First-principles data

compound & symmetry & system & method & result \\
\hline
Ba5In2Sn & Fmmm & - & r2SCAN & cell parameter a 12.73 Å; cell length b 12.74 Å; c-axis lattice parameter 17.55 Å \\
Ga4AlAsP4 & #44 & - & r2SCAN & cell parameter a 3.888 Å; cell length b 3.888 Å; c-axis lattice parameter 27.46 Å; ρ_calc 4.037 g/cm³; average distance from each atom to its closest neighbor 2.374 Å; avg. distance from Al to its 4 NNs 2.369 Å \\
Sc3AlO6 & C2/m & Zr substituting for Sc (5-fold site), 1 in 12 & HSE06 & cell parameter a 9.161 Å; cell length b 5.348 Å; c-axis lattice parameter 5.112 Å; average bond length at the dopant site (5 nearest neighbors) 2.214 Å; relative change in volume per atom 0.529 % \\
Cd2HgZnTe4 & #111 & Hg-site In, 1 in 4 & r2SCAN & cell parameter a 6.483 Å; c-axis lattice parameter 6.456 Å; average bond length at the dopant site (4 nearest neighbors) 2.905 Å; relative change in volume per atom 1.192 % \\
Hf3PtAl3Ge2 & #157 & - & r2SCAN & cell parameter a 6.795 Å; c-axis lattice parameter 3.867 Å \\
Pt5S4Se5Te & P3m1 & - & r2SCAN+D3(BJ) & cell parameter a 3.684 Å; c-axis lattice parameter 26.05 Å \\
MnNiSn & #216 & - & r2SCAN & cell parameter a 5.897 Å; ρ_calc 7.526 g/cm³; average distance from each atom to its closest neighbor 2.553 Å; minimum distance between any two atoms 2.553 Å \\
YPt3Ni2 & #191 & - & r2SCAN & cell parameter a 5.265 Å; c-axis lattice parameter 4.047 Å \\
BaO4 & C2/c & - & r2SCAN & cell parameter a 4.944 Å; cell length b 8.434 Å; c-axis lattice parameter 6.743 Å; ρ_calc 4.761 g/cm³; average distance from each atom to its closest neighbor 1.606 Å; conventional-cell β 92.71 degrees \\
LaZrSbO6 & #149 & O-site N, 16.7% N & HSE06 & cell parameter a 5.480 Å; c-axis lattice parameter 5.174 Å; average bond length at the dopant site (2 nearest neighbors) 2.141 Å; relative change in volume per atom 2.483 % \\
Zr5Rh2Pt & #69 & - & r2SCAN & cell parameter a 9.588 Å; cell length b 9.588 Å; c-axis lattice parameter 13.76 Å \\
GeSiN2O & Pmm2 & S substituting for N (next to 1 Ge and 2 Si), 1 in 16 & HSE06 & cell parameter a 2.992 Å; cell length b 9.102 Å; c-axis lattice parameter 4.847 Å; average bond length at the dopant site (3 nearest neighbors) 2.378 Å; relative change in volume per atom 2.047 % \\
MgScPt4Si2 & #38 & - & r2SCAN & cell parameter a 7.010 Å; cell length b 3.543 Å; c-axis lattice parameter 10.11 Å \\
Mg2Cd3S5 & #160 & - & r2SCAN & cell parameter a 4.097 Å; c-axis lattice parameter 50.13 Å \\
Sr2Au4ZnAl3 & #21 & Au-site Pt (site 1 of 3), 1 in 12 & r2SCAN & cell parameter a 6.405 Å; cell length b 6.472 Å; c-axis lattice parameter 10.21 Å; average bond length at the dopant site (4 nearest neighbors) 2.509 Å; relative change in volume per atom -0.695 % \\
HfFe5 & #216 & - & r2SCAN & cell parameter a 6.838 Å \\